Computed values

Calculations on Na3AlAs2 [Ibam] with r2SCAN yield an electron effective mass of 0.19 m_e.

With r2SCAN+rVV10, we obtain for C11H14Ag2I3NS2 [P-1] an elastic constant (C45) of -2.1 GPa, an elastic constant (C46) of 2.7 GPa and an elastic constant (C56) of -0.7 GPa.